First-principles data

At the a fit to the RPA's screening (on r2SCAN's bands) level, tetragonal F2 O1 Sb4 Sr8 (space group #139) shows a range-separation parameter of the model dielectric function of 1.17 Å⁻¹.
According to DFT (r2SCAN), orthorhombic Ca2 N3 P1 (space group #64) has a density ρ of 3.39 g/cc, a ΔE vs. competing phases of -227 meV per atom and a crystal binding energy relative to isolated atoms of 4.98 eV atom⁻¹.
According to DFT (r2SCAN), cubic Ge7 Os3 (space group #229) has a density ρ of 10.78 g/cc, a ΔE vs. competing phases of 57 meV per atom, a crystal binding energy relative to isolated atoms of 5.15 eV atom⁻¹ and a DOS at EF of 0.45 per eV per atom.
According to hybrid DFT (HSE06), monoclinic Ag2 Ge1 Hg1 S2 Se2 (space group #7) has a theoretical bandgap of 1.2 eV.
At the r2SCAN+rVV10 level, wurtzite-stannite Cu2CdGeS4 (space group Pmn21) shows a density ρ of 4.68 g/cc, a ΔE vs. competing phases of -4 meV per atom and a crystal binding energy relative to isolated atoms of 3.76 eV atom⁻¹. Measurements on it find a density of 4.6 g/cm³ (orthorhombic, calculated from X-ray cell).
At the r2SCAN+U level, LiInCr4S8 (space group F-43m) shows a cell volume per atom of 19 Å³ per atom.
At the DFT (r2SCAN) level, orthorhombic Co3 Y1(110) surface (space group #63) shows a WF of 3.2 eV.
At the r2SCAN+U+rVV10 level, orthorhombic Cu1 Mn1 O4 V1(010) surface (space group #63) shows an E_vac − E_VBM of 5.8 eV.
According to DFT (r2SCAN), the (010) surface of Ra2Sc2O5 (space group Pbam) has an E_vac − E_VBM of 4.1 eV.
According to hybrid DFT (HSE06), tetragonal Be1 P2 Si1 (space group #122) has a minimum swap energy ΔE_swap over pairs of unlike atoms of 1.15 eV.
At the r2SCAN+rVV10 level, cubic thallium cobaltinitrite (space group #202) shows a cell volume per atom of 13 Å³ per atom.
According to DFT (r2SCAN), triclinic B8 F32 Ga7 Ru1(-111) surface (space group #1) has a γ_surf of 0.1 J/m².